- Y2ZnIn, (110) film, about 10 Å thick, with Al for the outermost In: r²SCAN work function 3.64 eV
- BaHg2 [Imma], (110) facet, 8.6 Å thick film: GGA-PBEsol work function 2.93 eV